SrVF5 (space group #15) | r2SCAN+U and HSE06 | static dielectric constant: 5.9
lithium calcium germanate (space group #121), at 300 K | DFT-r2SCAN | frequency below which heat is carried in 100 nm grains (50%): 116 cm-1 | frequency below which heat is carried in 100 nm grains (90%): 331 cm-1